Formula; Space group; Case; Functional; Result
CuHg₂InSe₄; I-4, tetragonal; biaxial ε∥ = +1%, (001) plane; DFT (r2SCAN); lowest zone-center optical phonon frequency (negative if imaginary) 28.45 cm⁻¹
Cd₇SeTe₆; R3m, rhombohedral; -; DFT (PBEsol); "elastic stiffness coefficient c13 29.05 GPa; elastic stiffness coefficient c33 69.08 GPa; elastic stiffness coefficient c44 12.34 GPa; Poisson's ratio (Hill) 0.349; longitudinal wave speed cL in a polycrystal 3.248 km/s; polycrystalline transverse sound velocity 1.565 km/s"
Ga₅N₂As₃; R3m, rhombohedral; -; SOGGA; lowest zone-center optical phonon frequency (negative if imaginary) 42.84 cm⁻¹
Ni2PtCo; P4/mmm; -; DFT (PBEsol); "elastic stiffness coefficient c12 182.6 GPa; elastic stiffness coefficient c13 191.6 GPa; elastic stiffness coefficient c33 336.8 GPa; elastic stiffness coefficient c44 154.7 GPa; largest on-site spin moment 1.834 μB; Poisson's ratio (Hill) 0.294"